{"formula": "AlFeMnSi", "sg": "Pmmm, No. 47", "xc": "r²SCAN", "reflectance (450 nm) [%]": 49, "reflectance (550 nm) [%]": 51, "reflectance (633 nm) [%]": 51, "reflectance (650 nm) [%]": 51}
{"formula": "Zr2Zn3Al3", "sg": "Pmmm", "xc": "r²SCAN", "reflectance (450 nm) [%]": 50, "reflectance (550 nm) [%]": 50, "reflectance (633 nm) [%]": 47, "reflectance (650 nm) [%]": 46}